4H-SiC, interstitial hydrogen, 4H polytype, charge 0, spin 1/2, about C3v symmetry, nucleus: C with 4 Si at 1.88 to 1.91 Å and 1 H at 2.09 Å, 2.09 Å from the atom with the most spin, mean of 3 alike; HSE (remark: this charge is never the stable one); ¹³C hyperfine A-tensor eigenvalue closest to zero 16.9 MHz; ¹³C hyperfine principal value A2 (intermediate in magnitude) 16.9 MHz; largest-magnitude principal value of the ¹³C hyperfine tensor 29.7 MHz; core-polarization contribution to the ¹³C isotropic hyperfine coupling constant -3.46 MHz